Calculated properties

monoclinic Cu2Te (space group C2/m, no. 12) | r2SCAN+D3(BJ) | shortest distance from Cu to another atom 2.481 Å